1. VNi₂Be in P6₃/mmc, (101̄3)-oriented surface, spin-restricted: PBEsol workfunction 4.6 eV
2. Ta₂Mo₁₆H₃Te₂₄ in P1̄, (0 0 1)-oriented surface: r2SCAN workfunction 5.0 eV
3. hexagonal Laves phase YRu₂, (112̄2)-oriented surface: r2SCAN workfunction 3.6 eV
4. Ta₃W in Immm, (0 1 0)-oriented surface: r2SCAN workfunction 4.8 eV
5. manganese disilicide in Cmce, (1 0 0)-oriented surface: r2SCAN workfunction 4.0 eV
6. HfPt5Al2 in I4/mmm, (001) surface: r2SCAN workfunction 3.6 eV
7. Sc2Ti3Ge4 in Pnma, (101) surface: r2SCAN workfunction 4.0 eV
8. NiAs-type IrSn in P6₃/mmc, (101̄0)-oriented surface: r2SCAN workfunction 4.5 eV
9. CoIr2 in P63/mmc, (10-11) surface: LDA workfunction 5.6 eV
10. titanium tritelluride in P2₁/m, (1 0 0)-oriented surface: r²SCAN+D4 workfunction 4.5 eV
11. PdPt5 in Cmmm, (151) surface: r2SCAN workfunction 5.5 eV
12. CsLi₂Au₄ in P4/mmm, (0 0 1)-oriented surface: PBEsol workfunction 1.5 eV
13. Pd₃IrTe₄ in P3̄m1, (011̄2)-oriented surface: r2SCAN workfunction 4.7 eV
14. Sc₂Hf₃B₂C₄ in Cmcm, (1 1 1)-oriented surface: r2SCAN workfunction 3.6 eV
15. Th2U2Hf5P10 in P-1, (1-10) surface: r2SCAN workfunction 4.0 eV
16. trititanium pentoxide in C2/m, (0 1 0)-oriented surface: r2SCAN workfunction 3.2 eV
17. Sc₄TaC₄ in C2/m, (3 1 2̄)-oriented surface: r2SCAN workfunction 3.5 eV
18. PaCo₂Si₂ in I4/mmm, (1 0 2)-oriented surface: r2SCAN workfunction 4.5 eV
19. NaYPt₆Au₂B₂ in P6/mmm, (101̄1)-oriented surface: r2SCAN workfunction 4.5 eV
20. Zr₃Ti₂Si₃ in Pnma, (2 0 1)-oriented surface: r2SCAN workfunction 3.7 eV
21. Ti₂NbN₄ in Cmmm, (1 1 0)-oriented surface: PBEsol workfunction 1.9 eV
22. lonsdaleite germanium, (101̄2)-oriented surface: r2SCAN workfunction 4.8 eV [experimental value: Ge (diamond, Fd-3m): work function 5 eV]
23. PdTeO₄ in Cmmm, (1 1 1)-oriented surface: r2SCAN workfunction 6.2 eV
24. cubic perovskite SrTaO₃, (1 1 1)-oriented surface: r²SCAN+rVV10 workfunction 2.9 eV